According to ωB97M-V//ωB97X-D3(BJ), the gas-phase dissociation NbOF3⁻ → NbF3⁻ + O (remark: not checked against measurements; a ground state's spin is unsure) has a dissociation energy at 0 K of 7.70 eV.
According to transition-state theory on r²SCAN+rVV10, the reaction HfCp(OMe)3 → C8H13HfO3* + H* (by C-H scission; HfCp(OMe)3 = (cyclopentadienyl)trimethoxohafnium) at a full inhibitor layer of aniline (bound by aniline → C6H6N* + ½ H2; 1.9 per nm²), less one molecule per cell, on bare ruthenium(0001) (surface cell area 1.57 nm², p = 10 Pa) (remark: not checked against measurements; with estimated vibrations) has a Arrhenius activation energy of the reaction from the adsorbed state (250 °C) of 0.24 eV, a log10 of the prefactor of the reaction from the adsorbed state in s⁻¹ (250 °C) of 13.1, a log10 of the rate constant of the reaction from the adsorbed state in s⁻¹ (250 °C) of 10.8, a log10 of the reverse rate constant in s⁻¹ (250 °C) of 3.4 and a log10 of the reaction probability per collision (250 °C) of 0.0.
According to r²SCAN+rVV10, the band of the Si-H stretch of SiH bonded to three Si (one mode per cell) at the reacting site after the step BH3(g) → BH2* + H* (at neighbouring atoms of two dimers in one row (bare Si and bare Ge)) on (2×1) reconstruction of clean Si(001) (cell area 2.4 nm²) (remark: the product may have lower forms) has a mean length of the stretching bonds of 1.492 Å and a Cartesian force constant between the bond's two atoms (along the bond) of 16.1 eV/Å².
According to B2GP-PLYP-D3(BJ)//ωB97X-D3(BJ), ion-pair production in the gas phase (e + [CuH]2 → CuH⁺ + CuH⁻ + e) (remark: not checked against measurements; the double hybrid and the other functionals disagree) has a thermochemical threshold energy at 0 K of 10.99 eV.
At the DD-r²SCAN level, B on Ga's site next to a vacancy of Ga in wurtzite GaN (P63mc) (net spin 2 μB at charge -1 and 1 μB at charge -2) (remark: such barriers missed their lab check, and real ones can be far lower) shows a Marcus capture barrier (electron capture at charge -1) of 0.35 eV and a Marcus capture barrier (hole capture at charge -2) of 0.91 eV.
At the r²SCAN+rVV10 level, Mo_2 on low-temperature (α) cristobalite SiO2(101), 4.9 F·nm⁻² (most stable flat-lying geometry) shows a shortest Mo-Mo distance within the cluster of 2.01 Å, a shortest distance to a surface F atom of 2.77 Å, a net Bader charge on the cluster of 0.14 e, a net Hirshfeld spin moment on the cluster of 0.0 μB and an adhesion energy against the free cluster frozen in this shape (positive if bound) of 0.38 eV.
At the LAK on r²SCAN geometries level, InAs (F-43m) with Se on 1.56% of the As sites (2.8×10²⁰ cm⁻³) (periodic array of neutral dopants, at the undoped r2SCAN+rVV10 lattice, no spin-orbit coupling) (remark: not checked against measurements) shows a shift of the valence band edge on doping (aligned at the host's cores) of -0.029 eV, a spectral weight kept by the valence band edge of 98 %, a share of the valence band edge on Se of 0.5 %, a shift of the conduction band edge on doping (aligned at the host's cores) of -0.045 eV, a spectral weight kept by the conduction band edge of 99 % and a share of the conduction band edge on Se of 0.8 %.
According to GGA-PBEsol, the Σ9 (221)[1-10] symmetric tilt grain boundary in diamond-cubic Ge (remark: not checked against measurements) has a grain boundary energy of 0.158 J/m².